First-principles data

1. single-layer NbOCl2 with the NbOI2-type structure, -2% strain along the M–O chain axis only, halide-bridged axis clamped, geometry relaxed from a polar starting point: r²SCAN+rVV10 (remark: not checked against measurements; it has no polar well) Nb-O distance (Nb with 6 neighbors) 1.90 Å, shortest Nb-Cl distance (Nb with 6 neighbors) 2.44 Å, longest Nb-Cl distance (Nb with 6 neighbors) 2.53 Å
2. gas-phase oxygen transfer NbHCp2 + N2O → NbH(O)Cp2 + N2: ωB97X-D3(BJ) Nb-O distance (new bond in the first product) 1.72 Å, Nb-O Mayer bond order (new bond in the first product) 2.11, Hirshfeld charge on the Nb in the first product 0.64 e